{"formula": "amorphous In-Ga-Zn oxide (In:Ga:Zn = 1:1:4)", "case": "O atom (bonded to 4 Zn at 1.93 to 2.10 Å), defect-free, quenched sample 5", "xc": "r2SCAN with semicore states", "remark": "such values missed their lab check; a learned potential made the glass", "¹⁷O quadrupolar coupling constant C_Q [MHz]": 2.57}
{"formula": "gaseous CoMe(CO)4", "case": "name: tetracarbonyl(methyl)cobalt", "xc": "binary-encounter-Bethe (BEB) theory on G0W0 levels//ωB97X-D3(BJ)", "remark": "not checked against measurements", "electron-impact ionisation rate coefficient for Maxwellian electrons at kT = 2 eV [m³/s]": 4.1e-16, "electron-impact ionisation rate coefficient for Maxwellian electrons at kT = 3 eV [m³/s]": 2.9e-15, "electron-impact ionisation rate coefficient for Maxwellian electrons at kT = 5 eV [m³/s]": 1.9e-14, "electron-impact ionisation rate coefficient for Maxwellian electrons at kT = 10 eV [m³/s]": 1.1e-13}
{"formula": "H₃O⁺-mediated Ga–N bond hydrolysis in Ga(OH)₂(H₂O)–NH₂ (GaN cluster model) in aqueous solution", "case": "3 extra explicit H2O, [etchant] = 1 M, hydrolysis pathway", "xc": "ωB97M-V/SMD//B3LYP-D4", "remark": "this method missed its lab check; the metal has fewer neighbors than in many solids, so may react far more easily than its film; the metal may hold too few waters; ωB97M-V's barriers on metals are below measured ones", "maximum Gibbs energy rise from the reactants or any minimum to a later transition state at 25 °C [kJ mol⁻¹]": 50.2, "log10 of the Eyring rate constant per bond (s⁻¹) at 25 °C and 1 M etchant": 4.0}
{"formula": "isolated slab of 6 cation layers cleaved from bulk rutile TiO₂ (P42/mnm) along the (110) plane", "case": "2x1 cell, bare film, Ge-doped at 1 Ti sites, cell area 38 Å², dopants at the surface cation sites", "xc": "one-shot HSE06 on r2SCAN+rVV10 orbitals and geometries", "remark": "not checked against measurements", "solution energy (taking up rutile GeO2 and giving off rutile TiO2) [eV per Ge]": 0.245}